Computed values

With rev-vdW-DF2//r2SCAN+rVV10, we obtain for the reaction O-H* + SiHCl3 → O-SiCl3* + H2 on amorphous Al2O3 with 7.2 OH per nm² (1.11 nm² cell) (remark: r2SCAN+rVV10 missed its lab check on barriers; a higher saddle may lie on the way; one patch of a glass that a learned potential made; other bonds change too; the slab has a lower form) a transition-state level, with the zero of energy at the separated reactants of -0.20 eV.

Calculations on the reaction HfCp(NMe2)3 → Hf(C5H5)(NMe2)2* + NMe2* (HfCp(NMe2)3 = (cyclopentadienyl)tris(dimethylamido)hafnium) at a full inhibitor layer of isopropanol (bound by iPrOH → C3H7O* + ½ H2; 4.0 per nm²) on clean (110) facet of W (supercell area of 1.48 nm²) with rev-vdW-DF2//r2SCAN+rVV10 (remark: not checked against measurements) yield a transition-state level, with the zero of energy at the separated reactants of 2.62 eV, an activation energy E$_{a}$ referenced to the adsorbed state of 3.29 eV and a ΔE‡ shift of the TS level by the inhibitor (inhibited − uninhibited, best site on each) of 5.00 eV.

Calculations on the reaction Mo(CO)6 → MoC6O6(NH2)* (in which the surface's Si-N bond parts, with what it took from the surface in brackets) at a full inhibitor layer of methanesulfonic acid (bound by MeSO3H + NH2* → CH3SO3* + NH3; 3.4 per nm²), less one molecule per cell, on amorphous Si3N4 with 4.3 NH2 and 4.3 NH per nm² (1.16 nm² cell) with optB88-vdW//r2SCAN+rVV10 (remark: not checked against measurements; its edge-sharing tetrahedra may be unusually reactive; one patch of a glass that a learned potential made; the slab has a lower form) yield a transition-state level, with the zero of energy at the separated reactants of 1.32 eV, an activation energy E$_{a}$ referenced to the adsorbed state of 2.18 eV, a ΔE‡ shift of the TS level by the inhibitor (inhibited − uninhibited, best site on each) of 0.41 eV and a reaction energy before product desorption, relative to the separated reactants of 0.26 eV.

With optB88-vdW//r2SCAN+rVV10, we obtain for the reaction O-H* + Ru(tmm)(CO)3 → O-Ru(CO)3(tmm·H)* (Ru(tmm)(CO)3 = tricarbonyl(trimethylenemethane)ruthenium) at a full inhibitor layer of pivalic acid (bound by tBuCOOH + OH* → C5H9O2* + H2O; 2.8 per nm²), less one molecule per cell, on amorphous SiO$_{2}$ surface with an OH density of 4.1 nm⁻² (supercell area of 1.45 nm²) (remark: not checked against measurements; an unconfirmed saddle; one patch of a glass that a learned potential made; the slab has a lower form) a transition-state level, with the zero of energy at the separated reactants of 0.68 eV, an activation energy E$_{a}$ referenced to the adsorbed state of 1.65 eV and a ΔE‡ shift of the TS level by the inhibitor (inhibited − uninhibited, best site on each) of 0.78 eV.

With optB88-vdW//r2SCAN+rVV10, we obtain for the reaction [C2H5O]* + Ru(EtCp)2 → EtCp* + [C2H5O]Ru(EtCp) (Ru(EtCp)2 = bis(ethylcyclopentadienyl)ruthenium) at a full inhibitor layer of ethanol (bound by EtOH → C2H5O* + ½ H2; 5.7 per nm²) on clean (0001) facet of Ru (supercell area of 1.57 nm²) (remark: not checked against measurements; from a constrained structure, not a true saddle; the top may be a constrained point on the way into the layer) a transition-state level, with the zero of energy at the separated reactants of 2.41 eV.

With rev-vdW-DF2//r2SCAN+rVV10, we obtain for the reaction O-H* + HfCpCl3 → O-Hf(C5H5)Cl2* + HCl (HfCpCl3 = trichloro(cyclopentadienyl)hafnium) at a full inhibitor layer of (dimethylamino)trimethylsilane (bound by SiMe3(NMe2) + H* → SiC3H9* + C2H7N; 2.5 per nm²) on amorphous HfO$_{2}$ surface with an OH density of 6.7 nm⁻² (supercell area of 1.19 nm²) (remark: not checked against measurements; from a constrained structure, not a true saddle; one patch of a glass that a learned potential made) a transition-state level, with the zero of energy at the separated reactants of 0.96 eV, an activation energy E$_{a}$ referenced to the adsorbed state of 1.60 eV and a ΔE‡ shift of the TS level by the inhibitor (inhibited − uninhibited, best site on each) of 1.92 eV.

With r2SCAN+rVV10, we obtain for the reaction Si-N + H2 → Si-H + H-N of one molecule with one Si-N bond in amorphous-phase Si$_{2}$N$_{2}$O (search over bonds of this kind, lowest result) (remark: barely checked against measurements; a learned potential made the glass; probably about 0.2 eV too low, to judge by coupled cluster on molecules) an E(TS) − E(free molecule) − E(empty glass) of 1.08 eV.